DFT results

A vacancy of C next to a vacancy of C in 3C-SiC (F-43m) (3C polytype, charge +1, spin 1/2, about Cs symmetry, nucleus: Si with 4 C at 1.88 to 1.90 Å, 3.06 Å from the atom with the most spin, mean of 2 alike) was studied in r2SCAN on HSE06 geometries (remark: the isotropic part lacks core polarization), where its isotropic part of the ²⁹Si hyperfine tensor equals -8.06 MHz and its anisotropic ²⁹Si hyperfine constant b (A∥ = a + 2b) equals -1.21 MHz. The etch step HCl(g) → Cl (on 1 Hf) + H (on 1 O) (HCl splitting its H-Cl bond, starting over Hf and O) on aminated monoclinic HfO2(001), with 3.8 bridging NH2 and 3.8 bridging OH per nm² (1.06 nm² cell) was studied in rev-vdW-DF2//r2SCAN+rVV10 (remark: not checked against measurements; the surface is metastable, as it has a lower form), where its product energy with respect to the separated reactants equals -1.20 eV. CH3NC(CH2)NCH2* dissociation to CH3NCCH2* + CH2N* on NiSi2(111)-Si was studied in harmonic transition-state theory on optB88-vdW//rev-vdW-DF2 (remark: the same calculation in rev-vdW-DF2 missed its lab check on barriers), where its log10(k1/s⁻¹), forward step, T = 200 °C equals 4.2, its log10(k1/s⁻¹), forward step, T = 300 °C equals 6.0, its log10(k1/s⁻¹), forward step, T = 400 °C equals 7.2 and its log₁₀(k_−1/s⁻¹), reverse step, per site with θ = 1 for each reacting adsorbate, T = 300 °C equals 6.8. Within rev-vdW-DF2, SiF adsorbed on the Si-terminated C54 TiSi2(111) surface (remark: this method missed its lab check) is found to have a formation energy E_f with respect to gaseous HF, SiH4 and H2 of -1.20 eV. HfCl4 adsorbed on a full inhibitor layer of CF3COOH (bound by CF3COOH + OH* → C2O2F3* + H2O; 3.4 per nm²) on amorphous SiO2 with 4.1×10¹⁴ OH/cm² (A = 1.45 nm² per cell) was studied in r2SCAN+rVV10 (remark: not checked against measurements; one patch of a glass that a learned potential made; the slab has a lower form), where its molecular E_ads, negative for exothermic adsorption equals -0.77 eV. An O atom (bonded to 4 Zn; 3.31 Å from the defect) at an O vacancy holding two H (charge +2; as one H on metal and a hydroxyl; the missing O was bonded to 2 Ga and 1 Zn; nearest metals Ga at 1.8 Å, Ga at 1.9 Å, Zn at 2.3 Å, Zn at 2.7 Å and Zn at 3.6 Å) in amorphous gallium-zinc oxide (1:2 Ga:Zn) was studied in LAK on r2SCAN geometries (remark: such values missed their lab check; a learned potential made the glass), where its ¹⁷O NMR quadrupolar coupling parameter C_Q equals 3.51 MHz. gaseous In(SH)2 (name: bis(sulfanyl)indium) was studied in binary-encounter-Bethe (BEB) theory on Hartree-Fock orbitals with an ωB97M-V threshold (remark: not checked against measurements), where its total ionization cross section at an incident electron energy of 10 eV equals 0.297 Å², its total ionization cross section at an incident electron energy of 12 eV equals 1.32 Å², its total ionization cross section at an incident electron energy of 15 eV equals 3.22 Å², its total ionization cross section at an incident electron energy of 20 eV equals 6.20 Å², its total ionization cross section at an incident electron energy of 30 eV equals 9.53 Å² and its total ionization cross section at an incident electron energy of 50 eV equals 11.9 Å². Within r2SCAN-D4//ωB97X-D3(BJ), the gas-phase dissociation AlHMe2 → AlHMe + CH3 (remark: not checked against measurements) is found to have a BDE at 0 K of 3.25 eV. Within ωB97X-D3(BJ), gaseous TiCl(OMe)2 (name: chlorodimethoxotitanium) is found to have a zero-point energy EZP of 2.313 eV. Within RPBE//r2SCAN+rVV10, the removal of one surface atom as GeH(g) on Si0.5Ge0.5(100), with OH on each dimer's Si and H on its Ge, on alternate sides of the row (surface area of 1.23 nm² per cell) (remark: not checked against measurements; an upper bound; one random arrangement of the alloy) is found to have a lowest removal energy found among the sites, with any ligands supplied by the surface of 4.65 eV. OH adsorbed on the clean Ni(111) surface (undissociated, 1.20 molecules/nm²) was studied in rev-vdW-DF2, where its minimum O-Ni distance between adsorbate O and surface Ni equals 1.96 angstrom. SiCl3I* on Si-terminated t-MoSi2(112) was studied in rev-vdW-DF2 (remark: this method missed its lab check on binding energies), where its Gibbs free energy change on adsorption (harmonic) at 200 °C and 10 Pa equals 0.76 eV, its Gibbs free energy change on adsorption (harmonic) at 300 °C and 10 Pa equals 1.01 eV and its Gibbs free energy change on adsorption (harmonic) at 400 °C and 10 Pa equals 1.26 eV. Within rev-vdW-DF2, NH2* -> NH* + H* on RhSi(011) with the MnP structure, Si-terminated, in the b < a < c setting (remark: not checked against measurements) is found to have a reaction energy for separately adsorbed reactants and products of 1.25 eV. gaseous Al(iPr)3 (name: triisopropylaluminium) was studied in ωB97M-V//ωB97X-D3(BJ), where its energy of the relaxed cation relative to the cation at the neutral geometry equals -0.75 eV. Within rev-vdW-DF2, the splitting of surface-bound SiBr2N(CH3)2 into surface-bound N(CH3)2 and SiBr2 on the Si-terminated (210) face of TiSi (b shortest, a longest) (remark: this method missed its lab check) is found to have an activation energy from the adsorbed reactant of 0.76 eV. Within r2SCAN+rVV10, Y/Nb co-doped tetragonal HfO2 (P42/nmc) with 6.25% Y and 6.25% Nb on the cation sites (lattice-matched to the polar phase's (001) plane under -2% biaxial strain, own minimum-energy orientation, cation disorder from a single Hf28Y2Nb2O64 SQS) (remark: not checked against measurements; the tetragonal cell is distorted, and is tetragonal only on average) is found to have an average high-frequency dielectric constant ε∞ of 4.75.